First-principles data

compound	symmetry	theory	result	experiment
tetragonal AgSb2Sm	P4/nmm	PBEsol	volumetric mass density 8.67 g/cm3; DOS at E_F 0.29 per eV per atom	-
rocksaline MgN2W	-	PBE	volumetric mass density 9.73 g/cm3; cohesive energy per atom 5.92 eV per atom	-
rhombohedral Cu3Fr2O4	R-3m	r2SCAN	volumetric mass density 6.51 g/cm3; decomposition energy ΔE_d (compound minus competing phases) 44 meV/atom	-
rhombohedral Te	R-3m	PBE	volumetric mass density 6.47 g/cm3; decomposition energy ΔE_d (compound minus competing phases) 45 meV/atom; cohesive energy per atom 2.37 eV per atom; DOS at E_F 0.59 per eV per atom	Te (P3121): cohesive energy = 47 kcal/mol; Te (metallic, P3121): density = 6.25 g/cm³ (293 K)
Cs2YGaBr6	Fm-3m	r2SCAN+rVV10	volumetric mass density 4.01 g/cm3; decomposition energy ΔE_d (compound minus competing phases) 60 meV/atom; cohesive energy per atom 3.60 eV per atom	-
orthorhombic Co2F6K	Imma	r2SCAN+U	volumetric mass density 3.34 g/cm3; decomposition energy ΔE_d (compound minus competing phases) 42 meV/atom	-
LiCrS2	I41/amd	r2SCAN+rVV10	volumetric mass density 3.32 g/cm3; decomposition energy ΔE_d (compound minus competing phases) 128 meV/atom; cohesive energy per atom 4.06 eV per atom	LiCrS2 (ordered NiAs type, P-3m1): density = 3.26 g/cm³ (X-ray density, X-ray diffraction)
Fe7As	I4/mmm	r2SCAN	volumetric mass density 8.04 g/cm3; decomposition energy ΔE_d (compound minus competing phases) 19 meV/atom; cohesive energy per atom 4.46 eV per atom; DOS at E_F 0.53 per eV per atom	-